When a Ga atom (bonded to 5 O at 1.86 to 2.02 Å) in amorphous indium gallium zinc oxide with an atomic ratio of In:Ga:Zn = 1:4:1 (defect-free, quenched sample 7) is calculated with LAK on r²SCAN geometries (remark: such values missed their lab check; a learned potential made the glass), the quadrupole coupling C_Q of ⁷¹Ga is 11.2 MHz.
We ran LAK on r²SCAN geometries on a Ga atom (bonded to 4 O; 3.88 Å from the defect) at an O vacancy (charge +2; the missing O was bonded to 3 Ga; nearest metals Ga at 2.0 Å, Ga at 2.1 Å, Ga at 2.7 Å, Ga at 2.7 Å and Zn at 3.2 Å) in amorphous GaZnO_x (Ga/Zn = 5/1) (remark: such values missed their lab check; a learned potential made the glass) and found that its quadrupole coupling C_Q of ⁷¹Ga is 17.4 MHz.